Simulation summary

* O loss from MoO2(acac)2* to give MoO(acac)2*, with O left adsorbed, on Mo(110) already covered by 14.3 adsorbed Zn per nm², 1.75 nm² cell, acac: acetylacetonate: harmonic transition-state theory on rev-vdW-DF2 (remark: this method missed its lab check on clean surfaces' barriers; may be too fast, as any rise to the separated fragments isn't counted) lg(k_fwd/s⁻¹) at 200 °C -1.9, lg(k_fwd/s⁻¹) at 300 °C 0.6, lg(k_fwd/s⁻¹) at 400 °C 2.3, log10 of the reactive uptake coefficient per gas-surface collision at T = 300 °C -4.1
* WO2Cl2* → WO2Cl* + Cl* on O-precovered, Si-terminated tetragonal WSi2(112) (12.1 O/nm²), 1.24 nm² cell: harmonic transition-state theory on rev-vdW-DF2 (remark: this method missed its lab check on clean surfaces' barriers; the surface itself rearranges; the layer rearranges into a higher form than its reference, and a lower one may exist; an adsorbed state may be short-lived; it may split as it lands; the saddle has no imaginary mode on a rigid slab; may include a further rebuilding of the surface; may be too fast, as any rise to the separated fragments isn't counted) lg(k_fwd/s⁻¹) at 200 °C -0.2, lg(k_fwd/s⁻¹) at 300 °C 2.0, lg(k_fwd/s⁻¹) at 400 °C 3.5
* HfO2 (space group Pca21), Si on Hf's site next to interstitial O, charge -1, spin 1/2, about C1 symmetry, nucleus: Si with 6 O at 1.75 to 2.00 Å, part of the defect, 1.76 Å from the atom with the most spin: PBEsol on HSE06 geometries (remark: this charge is never the stable one; the electron may be partly the host's own) Voronoi spin population of the atom 0.000 electrons
* the aqueous cleavage of the Si-H bond of Si(OH)3-H by NH2O⁻, 3 further explicit waters, etchant at 1 mol/L, an alternative to the lowest path found, associative path: ωB97M-V/SMD//B3LYP-D4 (remark: this method missed its lab check) largest free energy barrier at 25 °C measured from the reactants or any preceding minimum 65.5 kJ/mol
* Si2N2O in non-crystalline form, reaction Si-O + CH3OH → Si-OCH3 + H-O of one molecule with one Si-O bond, at one 1.61 Å bond picked as typical, with the attacked Si bonded to 3 O and 1 N, and the leaving O to 2 Si at an angle of 114° to the bond: rev-vdW-DF2 on r2SCAN+rVV10 geometries (remark: not checked against measurements; a learned potential made the glass) E(pre-reaction complex) − E(empty glass) − E(free molecule) 1.74 eV
* SiH2Cl2 adsorbed on Si-terminated CoSi2(111) precovered with 4.0 (Cp) per nm², 1.49 nm² cell: RPBE//rev-vdW-DF2 (remark: the same calculation in rev-vdW-DF2 missed its lab check on clean surfaces; the layer has a lower arrangement that the search missed) surface binding energy of the adsorbate, E_b (negative if bound) 0.22 eV
* Ge on Al's site in a stack of amorphous Al2O3 between Mo(110) electrodes with 6.2 more O per nm², 2.4 Å from the electrode's outer plane at interface 1, at a site bonded to 5 O, 8.9×10¹³ per cm²: LAK (remark: one site in one model; includes a wider rearrangement of the stack; only its sign was checked against measurements) change in n-type Schottky barrier height, ΔSBH_n (positive with rising EWF) -0.13 eV
* amorphous indium zinc oxide with an atomic In:Zn ratio of 1:5, O atom (bonded to 4 Zn; 2.86 Å from the defect) at an O vacancy holding one H (charge -1; as H on metal; the missing O was bonded to 2 In and 2 Zn; nearest metals Zn at 1.8 Å, In at 2.3 Å, In at 2.4 Å, Zn at 2.7 Å and Zn at 3.6 Å): HSE06 on r2SCAN geometries (remark: such values missed their lab check; a learned potential made the glass; it may ionize in a larger cell; metals trap two of the electrons, and in HSE06 such forms are almost never as stable as charge +1) C_Q(¹⁷O) 1.67 MHz
* polar orthorhombic (Pca21) Hf0.5Zr0.5O2 with Al on 6.25% of the cation sites and Ta on 6.25% of the cation sites, (001) film at 0% biaxial strain, one quasi-random Hf14Zr14Al2Ta2O64 cell: DFT-PBEsol (remark: not checked against measurements) calculated electronic band gap (counting any defect levels) 3.72 eV
* breaking of the Si-N bond by OH⁻(aq) in SiN_x modeled as the cluster Si(NH2)3-NH2, 1 further explicit water, etchant at 1 mol/L, associative path: ωB97M-V/SMD//B3LYP-D4 (remark: this method missed its lab check; with so few waters the barrier may be far off; ωB97M-V's Si-N barriers are far below those from measured etch rates) largest free energy barrier at 25 °C measured from the reactants or any preceding minimum 61.7 kJ/mol, log10 of the Eyring rate constant per bond (s⁻¹) at 25 °C and 1 M etchant 2.0, dilute-limit log k at 25 °C (k = second-order Eyring rate constant per bond in M⁻¹ s⁻¹) 2.0
* gaseous Ir(MeCp)2, name: bis(methylcyclopentadienyl)iridium: G0W0@ωB97X-D3(BJ)//ωB97X-D3(BJ) (remark: not checked against measurements) binding energy of occupied level 7 counted down from the HOMO, degenerate levels counted once 8.1 eV, binding energy of occupied level 8 counted down from the HOMO, degenerate levels counted once 8.1 eV, binding energy of occupied level 9 counted down from the HOMO, degenerate levels counted once 8.2 eV, binding energy of occupied level 10 counted down from the HOMO, degenerate levels counted once 8.8 eV, binding energy of occupied level 11 counted down from the HOMO, degenerate levels counted once 9.7 eV, binding energy of occupied level 12 counted down from the HOMO, degenerate levels counted once 10.2 eV
* Si-I, S–Au defect pair (S_Si–Au_Si), in its lowest form at each charge: DFT-HSE06 formation energy relative to the unstrained crystal at -1.5% hydrostatic volume strain, charge -1, Fermi energy at the valence band edge 13 meV, formation energy relative to the unstrained crystal at +1.5% hydrostatic volume strain, charge -1, Fermi energy at the valence band edge -20 meV, change in defect formation energy at -1% strain under uniaxial stress along [110] for charge state -1, most favorable orientation, Fermi level at the VBM -75 meV, change in defect formation energy at +1% strain under uniaxial stress along [110] for charge state -1, most favorable orientation, Fermi level at the VBM -52 meV
* Ge(100)-(2×1), with one Br on each dimer atom, etch step (*Ge)GeBr3 + HBr(g) → *GeH + GeBr4(g) (HBr breaking the last Ge-Ge back bond; once the site has reacted with 2 HBr), 1.28 nm² cell: rev-vdW-DF2//r2SCAN+rVV10 (remark: r2SCAN+rVV10 missed its lab check on barriers; a barrierless path may exist; a higher saddle may lie on the way; includes the strain of a crowded layer; may include the relief of strain in an etched pit; the saddle covers only a later part of the step; the saddle covers only part of the step) ΔE‡_rev (adsorbed products → TS) 1.55 eV
* single Cu adatom on the Al_0.75Sn_0.25 top layer of Al(111): DFT-PBEsol (remark: not checked against measurements; the adatom is metastable, as it's lower once it enters or rearranges the surface; the added element's arrangement is assumed) hopping barrier along the easiest diffusion direction 0.611 eV, adatom–substrate atom exchange barrier 0.407 eV
* amorphous SiO2 with 4.1 Si-CH3 per nm², one impact of a neutral 25 eV Kr atom, incident along the normal, on a line that passes 0.98 Å from H 1.2 Å above the top and 1.54 Å from H 1.4 Å above the top, slab at 0 K: r2SCAN molecular dynamics (remark: not checked against measurements; one trajectory, not a mean; a learned potential made the glass) off-normal exit angle of the reflected Kr projectile 32 deg, total scattering angle of reflected Kr with respect to the incident beam direction 148 deg
* gaseous PtF6, name: platinum hexafluoride: binary-encounter-Bethe (BEB) theory on G0W0 levels//ωB97X-D3(BJ) (remark: not checked against measurements) total electron ionization cross section at 200 eV 11.0 Å², total electron ionization cross section at 500 eV 7.36 Å², total electron ionization cross section at 1000 eV 4.72 Å²
* gaseous Cr(CO)5(NCMe), name: (acetonitrile)pentacarbonylchromium: binary-encounter-Bethe (BEB) theory on G0W0 levels//ωB97X-D3(BJ) (remark: not checked against measurements) maximum total electron ionization cross section σ_max 26.8 Å², energy of the electron-impact ionisation cross-section maximum 89 eV
* wurtzite ZnO (space group P63mc), Sr on Zn's site, neutral, 1e20 defects/cm³, averaged over directions: HSE06 (partly with r2SCAN force constants) + T-matrix and Boltzmann transport (remark: the same calculation in r2SCAN missed its lab check) κ_lat(200 K) 49.5 W m⁻¹ K⁻¹, κ_lat(400 K) 25.2 W m⁻¹ K⁻¹, κ_lat(600 K) 16.7 W m⁻¹ K⁻¹
* AlRh (space group Pm-3m), vacancy-mediated Cu diffusion, on Rh's site, paired with a vacancy of Rh, rich limits set by the pure elements or spontaneous vacancies, ignoring other compounds: RPBE on r2SCAN geometries (remark: the same calculation in r2SCAN missed its lab check; an upper bound; diffusion in real samples may be far faster) activation energy of diffusion with equilibrium vacancies, Rh-rich 4.64 eV, activation energy of diffusion with equilibrium vacancies, Al-rich 3.06 eV
* oxygen interstitial close to the amorphous La2O3/amorphous SiO2 interface, 4.4 Å into the amorphous La2O3 from interface 1, bonded to 2 La + 1 Si at charge +2, bonded to 2 La + 1 Si at charge -2: TASK (remark: one site in one model; a metastable level in HSE06; includes a wider rearrangement of the stack; the defect moves or rebonds away from this site; the same calculation in HSE06 missed its lab check) (0/-1) charge transition level above the a-La2O3 VBM 1.44 eV
* amorphous In-Ga-Zn oxide (In:Ga:Zn = 2:1:2), hydroxyl's O at interstitial H (charge +1): HSE06 ΔSCF on r2SCAN geometries (remark: a learned potential made the glass; without the cell's charged background, about 0.2 eV higher per unit of positive charge; some sites aren't minima in HSE06; some sites include a lasting rearrangement of the glass) O 1s XPS binding energy shift from the oxygen average of the defect-free film, mean of the 4 sites coordinated to 1 In and 1 Zn 1.29 eV, O 1s XPS binding energy shift from the oxygen average of the defect-free film, mean of the 4 sites coordinated to 1 In and 2 Zn 1.89 eV
* a shorted capacitor of wurtzite AlN (0001) between Ti-ended TiN(111) electrodes, 8 cation planes thick, rock-salt TiN strained to fit the film, abrupt single-domain model, with 1/3 N removed for each outermost cation at its top interface, polarized away from the top interface: PBEsol on r2SCAN+rVV10 geometries (remark: the same calculation in HSE06 missed its lab check) Φ_n (P pointing away from the interface) 0.87 eV, electron Schottky barrier height with polarization pointing toward the interface 2.08 eV, hole barrier height for polarization directed away from the interface 3.39 eV, hole barrier height for polarization directed toward the interface 2.18 eV
* single F adatom on a MoSe2 monolayer: HSE06+D3(BJ)//r2SCAN+rVV10 (remark: not checked against measurements) adatom binding energy relative to the free atom (negative = bound) -1.340 eV
* the reaction Al(acac)I* → Al(acac)* + I* on Al-terminated Ni2Al3(10-11), acac: acetylacetonate: harmonic transition-state theory on rev-vdW-DF2 (remark: this method missed its lab check on barriers; the saddle is mainly another motion than the bond's breaking) lg(k_fwd/s⁻¹) at 200 °C 7.9, lg(k_fwd/s⁻¹) at 300 °C 8.8, lg(k_fwd/s⁻¹) at 400 °C 9.4, log10 of the reverse reaction rate per site in s⁻¹ at unit coverages and 300 °C 8.2